* tetragonal Sr2PtGa10 (I4/mmm, No. 139): DFT (r2SCAN) volume 20.0 Å³ per atom
* triclinic C8H20AlNO (P-1, No. 2): r2SCAN+rVV10 volume 8.1 Å³ per atom
* orthorhombic CsAgInF6 (Imma, No. 74): DFT (r2SCAN) volume 18.8 Å³ per atom
* orthorhombic Zn2VO4 (Imma, No. 74): r2SCAN+U volume 10.6 Å³ per atom